Calculated properties

- FeCo₂Ni [I-4m2]: DFT-PBEsol bulk modulus B_0 230 GPa